First-principles data

formula; space group; case; method; mean distance to the nearest neighbour [Å]; distance between the film's outermost nuclei [Å]; shortest distance between two atoms [Å]
Nb₄Au(100) surface; C2/m, monoclinic; 6.7 Å thin film; r2SCAN meta-GGA; 2.744; 5.393; 2.744
BaAg₄Sb₂(100) surface; P4₂/mnm, tetragonal; 8.5 Å thin film; r2SCAN meta-GGA; 2.849; 7.861; 2.652